Relaxed structures from a DFT study of these cases:
- an O vacancy with added N near the interface of amorphous ZrO2 on amorphous Al2O3
- an O vacancy near the interface of amorphous ZrO2 on amorphous Al2O3

They can include metastable forms and reference structures, such as a clean host or a free molecule. Learned potentials proposed many of the starting structures, and made any amorphous part.

A periodic cell (Al52O158Zr40), relaxed in r2SCAN:
250
Lattice="11 0 0 0 11 0 0 0 23.5601" pbc="T T T"
O 0.809 4.51 0.146
Zr 1.274 9.48 0.167
Zr 4.731 2.198 0.348
Zr 0.09 6.521 0.267
O 2.46 0.153 0.427
O 6.948 7.215 0.438
O 9.674 3.086 0.515
O 3.963 5.354 0.484
Zr 8.2 1.757 0.71
O 8.856 10.832 0.873
Zr 7.946 8.891 0.991
Zr 4.535 9.997 1.045
O 9.772 7.963 1.119
O 1.369 7.743 1.418
O 7.507 5.007 1.53
O 4.385 7.715 1.462
O 0.947 1.919 1.56
O 6.35 9.878 1.804
O 4.398 0.994 1.927
Zr 5.476 5.74 1.906
O 5.084 3.6 1.982
O 10.265 5.617 2.082
O 0.608 10.086 2.119
Zr 0.055 3.73 2.19
O 7.04 1.498 2.406
O 3.211 9.783 2.619
Zr 2.099 0.586 2.652
Zr 10.67 8.454 2.891
O 8.544 9.153 3.08
O 1.657 4.181 3.217
Zr 8.433 5.404 3.298
O 6.757 6.792 3.272
Zr 3.037 7.845 3.268
O 3.975 6.014 3.406
Zr 5.315 2.285 3.492
Zr 7.435 10.829 3.616
O 9.591 3.65 3.662
O 1.162 7.294 3.871
O 3.399 1.482 4.021
O 9.196 0.86 4.12
O 7.009 3.967 4.104
O 9.436 7.077 4.242
O 1.071 0.716 4.43
O 6.017 9.557 4.437
Zr 2.856 4.755 4.688
O 4.535 3.665 4.771
Zr 7.491 8.008 4.818
O 6.664 1.399 4.922
O 10.856 9.177 4.902
Zr 8.399 2.594 5.023
O 3.487 8.339 5.144
Zr 10.403 0.013 5.547
O 7.507 6.094 5.62
O 8.37 9.927 5.621
Zr 0.084 7.196 5.656
Zr 2.537 1.3 5.838
Zr 5.942 4.668 5.943
O 1.603 5.828 5.938
O 2.002 3.244 5.96
Zr 4.83 9.437 6.207
O 4.319 0.424 6.343
O 10.033 2.118 6.357
O 10.14 5.519 6.401
O 4.115 5.726 6.375
O 7.762 3.691 6.606
O 6.524 8.367 6.618
O 1.358 0.022 6.887
Zr 0.527 4.126 7.135
O 5.136 3.155 7.269
O 1.021 8.028 7.277
Zr 8.387 5.513 7.54
Zr 2.814 6.805 7.526
Zr 7.875 9.699 7.641
O 9.934 10.567 7.582
O 8.861 7.778 7.846
O 6.349 5.402 7.872
O 3.694 8.655 7.907
O 7.791 1.04 7.968
Zr 5.744 1.383 7.974
O 5.842 10.29 8.071
O 0.889 2.5 8.337
O 1.544 5.279 8.373
Zr 0.688 9.756 8.372
Zr 9.708 1.784 8.467
O 9.727 3.968 8.464
O 3.821 0.922 8.917
Zr 5.054 4.344 9.037
O 3.871 6.096 9.271
O 8.409 5.835 9.554
Zr 4.194 9.85 9.604
O 0.029 0.592 9.691
Zr 2.118 1.61 9.691
O 5.845 2.519 9.746
O 8.29 9.72 9.695
O 3.18 3.508 9.795
O 2.104 10.252 9.8
Zr 9.137 7.743 9.987
O 10.845 8.816 9.959
O 1.693 7.195 10.066
O 5.751 8.487 10.142
Zr 2.116 5.277 10.385
O 9.316 2.356 10.452
Zr 9.39 4.464 10.642
O 5.865 5.222 10.627
O 5.377 10.97 10.919
O 0.54 4.115 10.984
Zr 4.772 6.982 11.033
O 10.147 6.421 11.262
O 3.504 8.724 11.262
Zr 7.008 9.834 11.289
Zr 1.45 8.628 11.417
Zr 10.102 0.579 11.514
O 2.862 1.527 11.612
Zr 4.918 1.997 11.552
O 8.02 8.018 11.617
O 8.193 0.358 12.006
O 8.035 4.48 12.148
O 3.127 6.021 12.071
O 10.86 9.846 12.301
O 0.418 1.805 12.445
O 4.852 3.71 12.392
Al 6.251 4.807 12.397
Al 0.521 3.56 12.635
O 5.969 6.633 12.614
O 6.395 1.788 13.007
Al 10.379 6.518 13.005
O 1.01 7.255 13.074
Al 7.324 7.58 13.231
Al 2.178 1.365 13.283
O 10.335 4.729 13.303
O 6.757 9.315 13.281
O 1.968 10.439 13.43
Al 8.014 1.157 13.64
O 1.973 3.411 13.584
Al 2.702 6.551 13.771
O 3.977 0.848 13.887
O 8.868 6.923 13.924
O 9.773 0.487 13.993
Al 8.491 4.413 14.033
Al 0.231 10.39 14.018
O 8.825 2.674 14.238
O 6.712 4.591 14.172
O 3.423 8.178 14.168
Al 3.438 10.033 14.44
Al 5.523 1.465 14.501
O 4.334 5.807 14.653
O 1.07 1.279 14.929
O 6.956 0.446 14.968
O 6.614 7.519 15.041
Al 6.768 9.65 15.03
Al 10.326 1.999 15.051
Al 1.626 4.051 15.192
Al 4.786 7.51 15.159
Al 5.393 4.554 15.299
O 1.92 5.804 15.271
O 5.023 9.556 15.451
O 10.903 9.565 15.504
O 10.944 3.684 15.621
O 5.24 2.763 15.662
Al 8.341 7.253 15.841
O 8.286 9.16 15.833
O 8.581 5.102 15.857
O 2.983 10.735 16.025
Al 2.219 1.281 16.314
O 2.574 3.102 16.277
O 10.069 7.012 16.398
O 9.819 1.179 16.519
Al 10.32 5.141 16.619
Al 9.382 10.378 16.567
O 4.232 7.266 16.842
Al 0.083 8.386 16.806
O 5.866 4.896 17.041
Al 2.388 6.267 17.035
Al 4.34 10.231 17.169
Al 5.598 2.326 17.392
Al 7.673 4.766 17.438
O 1.661 7.887 17.426
O 7.338 2.861 17.525
O 7.482 6.97 17.522
O 5.333 0.641 17.569
O 0.813 5.462 17.553
O 8.071 0.022 17.744
Al 8.637 1.682 17.708
Al 5.707 7.483 17.839
O 10.364 9.654 17.893
O 2.456 1.486 18.013
O 5.619 9.216 18.013
Al 2.601 3.329 18.07
O 9.631 4.389 18.113
O 3.234 5.122 18.141
O 3.043 10.023 18.458
O 4.456 3.089 18.604
Al 4.954 4.919 18.637
Al 6.869 10.243 18.734
Al 2.161 8.634 18.937
O 1.173 3.529 19.165
Al 0.163 5.05 19.24
O 7.639 5.109 19.226
O 9.294 2.003 19.284
O 5.397 6.557 19.278
Al 8.101 6.944 19.343
Al 2.694 0.459 19.507
O 7.715 8.83 19.496
Al 10.685 10.324 19.518
O 9.83 6.835 19.622
Al 8.822 3.799 19.708
O 0.872 0.57 19.807
O 0.722 8.949 19.921
O 6.722 0.368 20.178
O 3.088 7.865 20.19
O 1.135 6.184 20.294
Al 0.966 2.268 20.378
O 5.325 4.418 20.425
O 2.741 1.987 20.495
Al 8.31 1.204 20.599
Al 3.976 3.192 20.615
O 10.215 4.214 20.74
Al 0.03 7.52 20.678
O 9.441 10.706 20.665
O 7.728 2.937 20.799
O 3.765 10.618 20.796
Al 2.734 6.278 21.04
Al 5.869 6.061 21.05
O 7.378 6.99 21.067
Al 7.343 8.729 21.222
Al 4.062 8.855 21.319
Al 5.346 0.244 21.392
O 3.002 4.517 21.379
O 5.083 2.187 21.589
O 5.742 9.348 21.551
Al 6.422 3.431 21.758
O 4.484 6.92 21.862
O 0.486 2.443 22.088
O 8.473 1.135 22.36
O 6.551 5.049 22.431
O 0.147 8.061 22.392
Al 10.391 3.873 22.547
O 8.38 9.221 22.533
Al 9.445 10.668 22.536
O 2.124 6.406 22.784
O 9.476 5.519 22.936
O 0.174 10.95 22.932
O 3.284 8.871 23.021
Al 2.575 4.544 23.148
O 5.246 0.29 23.188
Al 1.351 1.521 23.391
O 6.643 2.739 23.441
O 2.852 2.774 23.425
Al 7.788 5.749 23.446
Al 3.664 7.071 23.489
